Computed values

(101)-oriented alpha-cristobalite SiO2 with 4.9 Q3 Si-OH surface sites per nm², band of the Si-O stretch of OH bonded to Si (one mode per cell) at the reacting site after the step O-SiMe3* + MgCp2 → O-Mg(C5H5)* + Si(C5H5)Me3 (earlier: SiMe3(NMe2) binds at O-H and loses NMe2 as HNMe2), 1.6 nm² cell
functional: r²SCAN+rVV10
remark: such values missed their lab check in r2SCAN+rVV10; the product may have lower forms
harmonic wavenumber: 921 cm-1
harmonic wavenumber with D in place of H: 924 cm-1

Ge-I, defect pair of substitutional sulfur and oxygen in an interstitial position, at the measured lattice, charge +1, Cs symmetry, local vibrational mode: the 2nd highest of 3
functional: hybrid DFT (HSE06)
remark: the cell may be too small
harmonic wavenumber (64-site cell, one k-point): 441 cm-1

bare Ru(0001), band of the rock of CH3 bonded to three Ru (mixed with the torsion of CH3 bonded to three Ru; the higher in wavenumber of 2 such; one mode per cell) at the reacting site after the step SiMe3* → SiMe2* + Me* (earlier: SiMe3(NMe2) dissociates at its bond to NMe2), 1.0 nm² cell
functional: DFT (PBEsol)
remark: such values missed their lab check in r2SCAN+rVV10; the product may have lower forms
harmonic wavenumber: 479 cm-1

bare β-Si3N4(0001), band of the N-C stretch of CH3 bonded to N (mixed with the C-C stretch of CH3 bonded to C; the lower in wavenumber of 2 such; one mode per cell) at the reacting site after the step Hf(NEtMe)4 → Hf(NEtMe)3* + NEtMe*, 1.5 nm² cell
functional: r²SCAN+rVV10
remark: such values missed their lab check in r2SCAN+rVV10; the product may have lower forms
harmonic wavenumber: 989 cm-1